DFT results

| Formula | Space group | System | Functional | Remark | Result |
|---|---|---|---|---|---|
| Nb3Si2 | P4/mbm | at 10 GPa | vdW-DF3-opt1 | doubtful: the average over energy may be far from the value at the Fermi level itself, and can even change the other way | DOS within ~0.2 eV of EF 0.685 states/eV per atom |
| TiVS2Se2 | P-6m2, #187 | - | hybrid DFT (HSE06) | - | DOS within ~0.2 eV of EF 0.109 states/eV per atom; spin polarization P close to the Fermi level 46.29 %; largest single-site spin moment (m_max) 1.257 Bohr magnetons |